Computed values

According to MACE-MPA-0 (machine-learned potential), NbV2Rh3 (P4/mmm) has a Voigt–Reuss–Hill shear modulus of 91.50 GPa, a Young's modulus E in the Hill approximation of 241.4 GPa, a C11 of 378.8 GPa, a C12 of 104.7 GPa, a C13 of 165.3 GPa and a C33 of 381.1 GPa.

At the PBEsol level, indium monotelluride (Immm, no. 71) shows a Voigt–Reuss–Hill shear modulus of 25.92 GPa, a Young's modulus E in the Hill approximation of 66.29 GPa, a maximum zone-centre phonon frequency ω_max of the modelled cell of 159.9 1/cm, a Hill-averaged Poisson ratio of 0.279, a polycrystalline P-wave velocity of 3.483 km/s and an isotropic aggregate V_S of 1.929 km/s.

According to PET-OMat-S (machine-learned potential), Ge1 Ni2 Sc2 Si1 (P-6m2, no. 187) has a Voigt–Reuss–Hill shear modulus of 65.04 GPa, a Young's modulus E in the Hill approximation of 164.9 GPa, a C11 of 251.9 GPa, a C12 of 100.5 GPa, a C13 of 74.66 GPa and a C33 of 130.7 GPa.

According to MACE-MPA-0 (machine-learned potential), Ca2 Ga1 Pd3 (R-3m, no. 166) has a Voigt–Reuss–Hill shear modulus of 34.83 GPa, a Young's modulus E in the Hill approximation of 91.14 GPa, a C11 of 134.9 GPa, a C12 of 46.74 GPa, a C13 of 50.25 GPa and a C33 of 150.4 GPa.

According to PET-MAD-S 1.6 (machine-learned potential), Li1 Mo1 Ta2 (P4/mmm, no. 123) has a Voigt–Reuss–Hill shear modulus of 55.67 GPa, a Young's modulus E in the Hill approximation of 148.0 GPa, a C11 of 237.2 GPa, a C12 of 144.6 GPa, a C13 of 91.34 GPa and a C33 of 192.9 GPa.

At the PET-OMAD-S (machine-learned potential) level, YRuZn2 (I4/mmm) shows a Voigt–Reuss–Hill shear modulus of 36.14 GPa, a Young's modulus E in the Hill approximation of 98.44 GPa, a C11 of 144.8 GPa, a C12 of 114.0 GPa, a C13 of 95.81 GPa and a C33 of 170.1 GPa.

According to SevenNet-0 (machine-learned potential), Al2 Mn5 (R-3m, no. 166) has a Voigt–Reuss–Hill shear modulus of 53.80 GPa, a Young's modulus E in the Hill approximation of 140.6 GPa, a C11 of 194.2 GPa, a C12 of 81.60 GPa, a C13 of 75.04 GPa and a C33 of 247.2 GPa.

At the MACE-MPA-0+D3(BJ) (machine-learned potential) level, La4C4S3O (Cm) shows a Voigt–Reuss–Hill shear modulus of 20.22 GPa, a Young's modulus E in the Hill approximation of 55.63 GPa, a maximum zone-centre phonon frequency ω_max of the modelled cell of 1821 1/cm, a Hill-averaged Poisson ratio of 0.375, a polycrystalline P-wave velocity of 4.639 km/s and an isotropic aggregate V_S of 2.072 km/s.

At the HSE06 level, Al2 Cr1 Zn1 (I-4m2, no. 119) (remark: doubtful: a missing or small moment may come from starting with too little spin, or none) shows a Voigt–Reuss–Hill shear modulus of 97.75 GPa, a Young's modulus E in the Hill approximation of 236.8 GPa, a C11 of 221.1 GPa, a C12 of 126.9 GPa, a C13 of 64.50 GPa and a C33 of 276.3 GPa.

At the PBEsol level, Li6SbO5I (F-43m) shows a Voigt–Reuss–Hill shear modulus of 30.21 GPa, a Young's modulus E in the Hill approximation of 76.28 GPa, a C11 of 85.25 GPa, a C12 of 37.62 GPa and a C44 of 35.43 GPa.

At the PET-OMAD-S (machine-learned potential) level, Al4 Cu2 Pt1 (Cmmm, no. 65) shows a Voigt–Reuss–Hill shear modulus of 55.28 GPa, a Young's modulus E in the Hill approximation of 144.3 GPa, a Hill-averaged Poisson ratio of 0.305, a polycrystalline P-wave velocity of 5.292 km/s, an isotropic aggregate V_S of 2.804 km/s and a Debye temperature from elastic constants of 382.5 K.

According to GFN1-xTB (tight binding), Pb4SnSe2Te3 (R3m) has a Voigt–Reuss–Hill shear modulus of 50.60 GPa, a Young's modulus E in the Hill approximation of 129.6 GPa, a C11 of 167.3 GPa, a C12 of 40.62 GPa, a C13 of 87.14 GPa and a C33 of 122.8 GPa.